hybrid DFT (HSE06) gives neutral V(Nb) (site 2 of 2) in distorted-rutile NbO₂ [I4₁/a] (simulation box of 48 atoms) a theoretical gap between filled and empty levels of 0.000 eV.
DFT (PBEsol) gives As(Si) in Au₂Si [Fm-3m] (1 out of 16) a density of states within about 0.4 eV of the Fermi level of 0.377 states/eV per atom.